formula, space group, case, functional, result
MoVTaO8, "Cm, monoclinic", (100) in-plane biaxial strain of -4.5%, r²SCAN, longest Mo bond length in the first coordination shell 2.069 angstrom; strain component in the direction normal to (100) 3.638 %
Ga2Mo2HfSc, "Amm2, orthorhombic", [010] axis strained uniaxially by +1.5%, GGA-PBEsol, longest Mo bond length in the first coordination shell 3.087 angstrom; average strain perpendicular to the loading direction -0.437 %
Mo3W4Ta, "Cmmm, orthorhombic", [010] axis strained uniaxially by +1%, r²SCAN, longest Mo bond length in the first coordination shell 2.784 angstrom; average strain perpendicular to the loading direction -0.282 %
Ru5Mo3, "Pmm2, orthorhombic", (001) in-plane biaxial strain of +3%, r²SCAN, longest Mo bond length in the first coordination shell 2.878 angstrom; strain component in the direction normal to (001) -2.375 %
Mo2SSe2Te, "Cm, monoclinic", under 2 GPa pressure, PBE+D3(BJ), longest Mo bond length in the first coordination shell 2.697 angstrom; (V − V0)/V0 -3.426 %
MoWSn2Se8, "Imm2, orthorhombic", [001] axis strained uniaxially by -1.2%, r2SCAN+rVV10, longest Mo bond length in the first coordination shell 2.589 angstrom; average strain perpendicular to the loading direction 0.340 %
HfW3Mo2N6, C2/m, at 2 GPa, GGA-PBE, longest Mo bond length in the first coordination shell 2.271 angstrom; (V − V0)/V0 -0.584 %
Mo3WN4, "Fmm2, orthorhombic", [010] axis strained uniaxially by +1.6%, GGA-PBEsol, longest Mo bond length in the first coordination shell 2.206 angstrom; average strain perpendicular to the loading direction -0.367 %
MoWAl, "Imm2, orthorhombic", -, GGA-PBE, longest Mo bond length in the first coordination shell 2.900 angstrom
MoSeS, "C2/m, monoclinic", (100) in-plane biaxial strain of -1%, r2SCAN+D3(BJ), longest Mo bond length in the first coordination shell 2.524 angstrom; strain component in the direction normal to (100) 0.432 %
MoTiSi2, "Pmm2, orthorhombic", (001) in-plane biaxial strain of -0.75%, r²SCAN, longest Mo bond length in the first coordination shell 3.093 angstrom; strain component in the direction normal to (001) 0.954 %
Mo4SeTe7, "Pm, monoclinic", (001) in-plane biaxial strain of +1.5%, rev-vdW-DF2, longest Mo bond length in the first coordination shell 2.755 angstrom; strain component in the direction normal to (001) -0.778 %
Mo2W2S5Te3, "Cm, monoclinic", (010) in-plane biaxial strain of +0.75%, PBE+D3(BJ), longest Mo bond length in the first coordination shell 2.732 angstrom; strain component in the direction normal to (010) -0.182 %
Mo2WSi6, "C222, orthorhombic", -, GGA-PBE, longest Mo bond length in the first coordination shell 2.692 angstrom
MoFe, Cmme, -1% uniaxial strain along [100], GGA-PBEsol, longest Mo bond length in the first coordination shell 3.098 angstrom; average strain perpendicular to the loading direction 0.383 %
MoW4N5, "Amm2, orthorhombic", -, GGA-PBE, longest Mo bond length in the first coordination shell 2.238 angstrom